Na2CeCuF8 [P-1] | r2SCAN+U | nearest-neighbour bond length d(Cu–F) 1.87 Å | nearest-neighbour bond length d(Ce–F) 2.14 Å | nearest-neighbour bond length d(Na–F) 2.26 Å
FePa₆Cl₁₅ [I4/mmm, #139] | r2SCAN+U+rVV10 | nearest-neighbour bond length d(Fe–Pa) 2.49 Å | nearest-neighbour bond length d(Pa–Cl) 2.72 Å
Mg₃₀SnVO₃₂ [P4/mmm, #123] | r2SCAN+U | nearest-neighbour bond length d(Mg–O) 1.95 Å | nearest-neighbour bond length d(V–O) 2.14 Å | nearest-neighbour bond length d(Sn–O) 2.30 Å
InZrSeS [R3m] | r²SCAN | nearest-neighbour bond length d(Zr–S) 2.59 Å | nearest-neighbour bond length d(Zr–Se) 2.69 Å | nearest-neighbour bond length d(In–S) 3.31 Å